DFT results

## Sn2GeTe3 in P-3m1, -2% biaxial strain in the (11-20) plane
DFT (PBEsol) results
mean in-plane normal stress in the tension-positive convention: -1.917 GPa

## InGaO3 in R-3, biaxial ε∥ = +3.6%, (0001) plane
DFT (PBE) results
mean in-plane normal stress in the tension-positive convention: 11.40 GPa

## In3Ga3N4Sb2 in Cm, +3% biaxial strain in the (100) plane
r2SCAN+rVV10 results
mean in-plane normal stress in the tension-positive convention: 3.012 GPa

## MgCd4Te5 in Imm2, (010) plane strained biaxially by +3.6%, remaining dimensions unchanged
DFT (PBE) results
mean in-plane normal stress in the tension-positive convention: 2.480 GPa

## SrCuO2 in Cmcm, -1.5% biaxial strain in the (001) plane
DFT (PBE) results
remark: doubtful
mean in-plane normal stress in the tension-positive convention: -2.921 GPa

## BaPbHf2O6 in P4/mmm, +2.25% biaxial strain in the (110) plane, other dimensions held
DFT (PBEsol) results
mean in-plane normal stress in the tension-positive convention: 8.390 GPa

## Ag3CuAl8 in C222, biaxial ε∥ = -1.6%, (001) plane
DFT (PBE) results
mean in-plane normal stress in the tension-positive convention: -2.628 GPa

## Pb3Sn3S5Se in Cm, biaxial ε∥ = -4.5%, (001) plane
DFT (PBEsol) results
mean in-plane normal stress in the tension-positive convention: -3.380 GPa

## Hf2ZrTiO8 in C222, biaxial ε∥ = +4.5%, (001) plane
DFT (PBEsol) results
mean in-plane normal stress in the tension-positive convention: 8.138 GPa

## TaW2SnSe3S5 in P3m1, (0001) plane strained biaxially by +2.4%, remaining dimensions unchanged
PBE+D3(BJ) results
mean in-plane normal stress in the tension-positive convention: 4.125 GPa

## BaSrZr2O6 in P4/mmm, biaxial ε∥ = +3%, (001) plane
r2SCAN meta-GGA results
mean in-plane normal stress in the tension-positive convention: 9.568 GPa

## MgCuO2 in P-6m2, +1% biaxial strain in the (0001) plane
DFT (PBEsol) results
remark: doubtful
mean in-plane normal stress in the tension-positive convention: 1.960 GPa

## rhombohedral RbGeI3 in R3m, +1.5% biaxial strain in the (10-10) plane
DFT (PBEsol) results
mean in-plane normal stress in the tension-positive convention: 0.391 GPa

## W2Mo2S3Te5 in Pm, biaxial ε∥ = -2.4%, (001) plane
rev-vdW-DF2 results
mean in-plane normal stress in the tension-positive convention: -5.092 GPa

## TaSbO5 in P2/m, biaxial ε∥ = +0.8%, (001) plane
AM05 results
mean in-plane normal stress in the tension-positive convention: 1.978 GPa

## NaCuO in I4/mmm, biaxial ε∥ = -1.2%, (001) plane
DFT (PBE) results
remark: doubtful
mean in-plane normal stress in the tension-positive convention: -1.444 GPa

## SrCaCu2O4 in I4/mmm, biaxial ε∥ = -1%, (001) plane
DFT (PBE) results
remark: doubtful
mean in-plane normal stress in the tension-positive convention: -3.950 GPa

## Si5Ge2Sn3 in R3m, (0001) plane strained biaxially by -4.5%, remaining dimensions unchanged
DFT (PBEsol) results
mean in-plane normal stress in the tension-positive convention: -7.853 GPa

## SiO2 in I-4m2, (100) plane strained biaxially by +1.5%, remaining dimensions unchanged
DFT (PBEsol) results
mean in-plane normal stress in the tension-positive convention: 2.323 GPa

## Co2PtPd in P4mm, biaxial ε∥ = -3.6%, (110) plane
SevenNet-l3i5 (machine-learned potential) results
mean in-plane normal stress in the tension-positive convention: -9.144 GPa

## PtPd2Cd in C2/m, biaxial ε∥ = +2.25%, (100) plane
PET-MAD-S 1.6 (machine-learned potential) results
mean in-plane normal stress in the tension-positive convention: 4.204 GPa

## CdSb in Pbca, biaxial ε∥ = -3%, (010) plane
DFT (PBE) results
mean in-plane normal stress in the tension-positive convention: -1.803 GPa

## Cd2Ta2O7 in Fd-3m, -1.5% biaxial strain in the (001) plane
DFT (PBEsol) results
mean in-plane normal stress in the tension-positive convention: -4.585 GPa

## GeSiO4 in C2, (010) plane strained biaxially by +3%, remaining dimensions unchanged
rigid-ion Morse (force field) results
mean in-plane normal stress in the tension-positive convention: 2.544 GPa

## PrNi2B2C in I4/mmm, +2.4% biaxial strain in the (110) plane
DFT (PBEsol) results
mean in-plane normal stress in the tension-positive convention: 7.715 GPa

## wurtzite GaN in P63mc, -1.2% biaxial strain in the (11-20) plane
DFT (PBEsol) results
remark: doubtful
mean in-plane normal stress in the tension-positive convention: -4.960 GPa

## Mg2GeSiO6 in R3, (0001) plane strained biaxially by +2%, remaining dimensions unchanged
DFT (PBEsol) results
mean in-plane normal stress in the tension-positive convention: 9.836 GPa

## MoWO6 in P4mm, biaxial ε∥ = -1.2%, (110) plane
DFT (PBEsol) results
mean in-plane normal stress in the tension-positive convention: -5.551 GPa

## BiCoO3 in R3c, (0001) plane strained biaxially by +2%, remaining dimensions unchanged
DFT (PBEsol) results
mean in-plane normal stress in the tension-positive convention: 8.179 GPa

## MgCdW2O6 in Pmn21, -3.6% biaxial strain in the (010) plane, other dimensions held
DFT (PBEsol) results
mean in-plane normal stress in the tension-positive convention: -19.19 GPa

## Sc2TaVO8 in I-4, biaxial ε∥ = +3%, (001) plane
r2SCAN meta-GGA results
mean in-plane normal stress in the tension-positive convention: 10.08 GPa

## ZrWMo2N4 in P-3m1, -1.5% biaxial strain in the (11-20) plane, other dimensions held
DFT (PBE) results
mean in-plane normal stress in the tension-positive convention: -12.97 GPa